DFT results

We ran MS1 on the (110) surface of CaMgYZn in F-43m (7.8 Å film) and found that its calculated VBM–CBM gap is 0.00 eV. We ran DFT-PBEsol on bromine replacing sulfur (Br_S) (site 3 of 3) in MoWS₃Se in Pmc2₁ (1 in 12) (remark: doubtful: it includes the strain energy of another functional's geometry) and found that its ΔE_sub is 1.60 eV. We ran DFT (LDA) on a (010) slab of SnAg₂Se₂Te in Cmc2₁ (3.8 Å film) and found that its electron affinity χ is 4.40 eV. We ran DFT (LDA) on a (100) slab of CrMoW in P4/nmm (9.1 Å film) and found that its N(E) within ~0.2 eV of E_F is 0.966 states/eV per atom.